crystal, symmetry, method, heat of formation [eV/atom]
monoclinic LiYO2, P21/c, r2SCAN meta-GGA, -3.16
CaB2C4, "Amm2, #38", r2SCAN meta-GGA, -0.32